Computed values

[r2SCAN+SOC] TiBaF6 (R-3m, no. 166), free carriers (electrons) (remark: The electrons are so heavy that they may hop rather than move in bands, which the calculation assumes): maximum S²σ/τ at 300 K = 7.7 ×10¹⁰ W/(m K² s), maximum S²σ/τ at 600 K = 4.9 ×10¹⁰ W/(m K² s), maximum S²σ/τ at 900 K = 3.3 ×10¹⁰ W/(m K² s)
[HSE06+SOC] Ca2SeS (R-3m, no. 166), free carriers (electrons): maximum S²σ/τ at 300 K = 10 ×10¹⁰ W/(m K² s), maximum S²σ/τ at 600 K = 29 ×10¹⁰ W/(m K² s), maximum S²σ/τ at 900 K = 53 ×10¹⁰ W/(m K² s)
[HSE06+SOC] SrO2 (C2/c, no. 15), free carriers (electrons): maximum S²σ/τ at 300 K = 10 ×10¹⁰ W/(m K² s), maximum S²σ/τ at 600 K = 25 ×10¹⁰ W/(m K² s), maximum S²σ/τ at 900 K = 44 ×10¹⁰ W/(m K² s)
[r2SCAN+SOC] KH3F4 (R-3c), electrons: maximum S²σ/τ at 300 K = 3.2 ×10¹⁰ W/(m K² s), maximum S²σ/τ at 600 K = 9.1 ×10¹⁰ W/(m K² s), maximum S²σ/τ at 900 K = 16 ×10¹⁰ W/(m K² s)